At the GGA-PBEsol level, cubic ZrNbF$_6$ in Fm$\bar{3}$m, #225 shows a volume of 17.7 Å³/atom. According to DFT-LDA, triclinic SnZrI$_4$Cl$_2$ in P$\bar{1}$, #2 (remark: doubtful: it includes the strain energy of another functional's geometry) has an energy of formation of -1.28 eV/atom. At the HSE level, tetragonal MgLa$_2$GaN in P4/mmm, #123 shows a lowest optical phonon at the zone centre (negative if imaginary) of 22.34 cm⁻¹. At the PBEsol+DMFT level, orthorhombic CoNi$_2$ in Fmmm, #69 shows a largest lasting moment of a d shell in the paramagnet of 1.113 μB, a largest instantaneous moment of a d shell of 1.697 μB and a mass enhancement of the quasiparticles of 2.487.